InGaPAs (space group No. 160), +1.5% strain applied along the [11-20] axis; DFT-PBE; energy difference ΔE with respect to the unstrained lattice 1.494 meV/atom; σ (uniaxial, tension positive) 1.306 GPa
CuPt-ordered Ga<sub>0.5</sub>Al<sub>0.5</sub>As (space group No. 160), -4.5% axial strain along [0001] at fixed cross-section; DFT-PBEsol; energy difference ΔE with respect to the unstrained lattice 21.52 meV/atom; σ (uniaxial, tension positive) -6.770 GPa
Cd3Zn2Se5 (space group R3m), +1.5% biaxial strain in the (11-20) plane; SevenNet-0 (machine-learned potential); energy difference ΔE with respect to the unstrained lattice 2.903 meV/atom; direction-averaged in-plane stress σ<sub>ip</sub> (positive for tension) 1.125 GPa
ordered W<sub>0.5</sub>Mo<sub>0.5</sub>S<sub>2</sub>, 2D slab, +0.8% uniaxial strain along the shortest lattice vector; GFN1-xTB (tight binding); energy difference ΔE with respect to the unstrained lattice 0.574 meV/atom; σ<sub>2D</sub> (uniaxial, tensile positive) 0.742 N/m
MnB<sub>2</sub> (space group No. 191), ε<sub>biax</sub> = -3% in the (0001) plane; SevenNet-l3i5 (machine-learned potential); energy difference ΔE with respect to the unstrained lattice 21.73 meV/atom; direction-averaged in-plane stress σ<sub>ip</sub> (positive for tension) -16.37 GPa
GeSi5C5Sn (space group Pm), +2% biaxial strain in the (001) plane, other dimensions held; PET-MAD-S 1.6 (machine-learned potential); energy difference ΔE with respect to the unstrained lattice 12.08 meV/atom; direction-averaged in-plane stress σ<sub>ip</sub> (positive for tension) 7.438 GPa
Hf2TiNbN4 (space group R3m), +2% biaxial strain in the (0001) plane; DFT-PBEsol (remark: doubtful); energy difference ΔE with respect to the unstrained lattice 11.62 meV/atom
TiSnSe<sub>4</sub>, 2D slab, biaxial strain ε<sub>∥</sub> = +0.75%; DFT-PBE; energy difference ΔE with respect to the unstrained lattice 0.929 meV/atom; mean normal membrane stress (tension positive) 0.526 N/m
ScInAlN<sub>3</sub> (space group No. 44), -1.5% axial strain along [100] at fixed cross-section; DFT-PBE; energy difference ΔE with respect to the unstrained lattice 3.495 meV/atom; σ (uniaxial, tension positive) -6.558 GPa
CoPtCu (space group No. 156), ε<sub>biax</sub> = +0.8% in the (0001) plane; MACE-MPA-0 (machine-learned potential); energy difference ΔE with respect to the unstrained lattice 1.916 meV/atom; direction-averaged in-plane stress σ<sub>ip</sub> (positive for tension) 2.844 GPa
V<sub>2</sub>RuFe (space group No. 123), ε<sub>biax</sub> = +1.6% in the (100) plane, all other strains zero; CHGNet 0.3.0 (machine-learned potential); energy difference ΔE with respect to the unstrained lattice 7.767 meV/atom; direction-averaged in-plane stress σ<sub>ip</sub> (positive for tension) 5.757 GPa
ordered Sb<sub>2</sub>Se<sub>1.5</sub>Te<sub>1.5</sub> (space group No. 2), ε<sub>biax</sub> = +2% in the (001) plane; r2SCAN+D3(BJ); energy difference ΔE with respect to the unstrained lattice 5.798 meV/atom; direction-averaged in-plane stress σ<sub>ip</sub> (positive for tension) 1.545 GPa
Ag<sub>2</sub>TaNbO<sub>6</sub> (space group No. 146), ε<sub>biax</sub> = +4.5% in the (0001) plane; DFT-PBEsol; energy difference ΔE with respect to the unstrained lattice 31.06 meV/atom; direction-averaged in-plane stress σ<sub>ip</sub> (positive for tension) 8.916 GPa
B2 NiAl (space group Pm-3m), +1.2% uniaxial strain along [001]; EAM (force field); energy difference ΔE with respect to the unstrained lattice 0.311 meV/atom; σ (uniaxial, tension positive) 0.723 GPa
TiGe3O8 (space group C2/m), +1% biaxial strain in the (010) plane; PET-OMAD-S+D3(BJ) (machine-learned potential); energy difference ΔE with respect to the unstrained lattice 2.178 meV/atom; direction-averaged in-plane stress σ<sub>ip</sub> (positive for tension) 3.555 GPa
BaPbTi<sub>2</sub>O<sub>6</sub> (space group No. 25), ε<sub>biax</sub> = +0.8% in the (010) plane; DFT-PBEsol; energy difference ΔE with respect to the unstrained lattice 0.735 meV/atom; direction-averaged in-plane stress σ<sub>ip</sub> (positive for tension) 1.461 GPa
ordered Mg<sub>0.875</sub>Zn<sub>0.125</sub>O (space group No. 10), +1.2% [100]/[010] shear strain; PET-OMat-S (machine-learned potential); energy difference ΔE with respect to the unstrained lattice 0.488 meV/atom; shear stress τ 1.356 GPa
WVO<sub>4</sub> (space group No. 65), ε<sub>biax</sub> = -0.5% in the (010) plane; MACE-MPA-0 (machine-learned potential) (remark: doubtful: it relaxed to a cell whose proportions differ from the given one's by over 8%); energy difference ΔE with respect to the unstrained lattice 0.795 meV/atom; direction-averaged in-plane stress σ<sub>ip</sub> (positive for tension) -2.235 GPa
CdZnTe2 (space group R3m), +3.6% shear strain between [1-100] and [0001]; DFT-PBE; energy difference ΔE with respect to the unstrained lattice 1.898 meV/atom; shear stress τ 0.509 GPa
ZrSe<sub>2</sub> (space group No. 164), -4.5% strain applied along the [11-20] axis; DFT (LDA); energy difference ΔE with respect to the unstrained lattice 17.33 meV/atom; σ (uniaxial, tension positive) -5.224 GPa
SiGe (space group P-6m2), -1.6% biaxial strain in the (0001) plane; MACE-MPA-0 (machine-learned potential); energy difference ΔE with respect to the unstrained lattice 6.646 meV/atom; direction-averaged in-plane stress σ<sub>ip</sub> (positive for tension) -3.131 GPa
wurtzite ZnS (space group No. 186), ε<sub>biax</sub> = +2% in the (0001) plane; DFT-PBE; energy difference ΔE with respect to the unstrained lattice 6.345 meV/atom; direction-averaged in-plane stress σ<sub>ip</sub> (positive for tension) 2.807 GPa
ZrTiO4 (space group P2/c), -1% biaxial strain in the (010) plane; DFT-HSE06 (remark: doubtful: it includes the strain energy of another functional's geometry); energy difference ΔE with respect to the unstrained lattice 1.539 meV/atom
Se (space group No. 152), +0.5% strain applied along the [0001] axis; MACE-MPA-0+D3(BJ) (machine-learned potential) (remark: doubtful: it relaxed to a cell whose proportions differ from the given one's by over 8%); energy difference ΔE with respect to the unstrained lattice 0.068 meV/atom; σ (uniaxial, tension positive) 0.149 GPa
SnCSi<sub>2</sub>O<sub>8</sub> (space group No. 5), ε<sub>biax</sub> = -1.5% in the (001) plane; PBEsol0 (remark: doubtful: it includes the strain energy of another functional's geometry); energy difference ΔE with respect to the unstrained lattice -1.765 meV/atom
HfZrSe4 (space group P-3m1), +1% biaxial strain in the (0001) plane; PBE+D3(BJ); energy difference ΔE with respect to the unstrained lattice 1.760 meV/atom; direction-averaged in-plane stress σ<sub>ip</sub> (positive for tension) 1.288 GPa
Al<sub>3</sub>PAsSb (space group No. 156), ε<sub>biax</sub> = -4.5% in the (0001) plane; DFT (LDA); energy difference ΔE with respect to the unstrained lattice 46.89 meV/atom; direction-averaged in-plane stress σ<sub>ip</sub> (positive for tension) -7.398 GPa
Zr2Br3Cl5 (space group P1), -2% biaxial strain in the (001) plane; PET-MAD-S 1.6+D3(BJ) (machine-learned potential); energy difference ΔE with respect to the unstrained lattice 2.377 meV/atom; direction-averaged in-plane stress σ<sub>ip</sub> (positive for tension) -0.670 GPa
SrPbSn<sub>2</sub>O<sub>6</sub> (space group No. 121), -1% strain applied along the [110] axis; SevenNet-0 (machine-learned potential); energy difference ΔE with respect to the unstrained lattice 0.810 meV/atom; σ (uniaxial, tension positive) -1.877 GPa
3C-SiC (space group No. 216), ε<sub>biax</sub> = -2% in the (001) plane; PBE+D3(BJ); energy difference ΔE with respect to the unstrained lattice 11.73 meV/atom; direction-averaged in-plane stress σ<sub>ip</sub> (positive for tension) -9.278 GPa
zincblende HgSe (space group No. 216), ε<sub>biax</sub> = +3% in the (001) plane; MACE-MPA-0 (machine-learned potential); energy difference ΔE with respect to the unstrained lattice 5.518 meV/atom; direction-averaged in-plane stress σ<sub>ip</sub> (positive for tension) 0.945 GPa
SnGeSi (space group No. 25), -0.75% strain applied along the [001] axis; GFN1-xTB (tight binding); energy difference ΔE with respect to the unstrained lattice 0.178 meV/atom; σ (uniaxial, tension positive) -0.355 GPa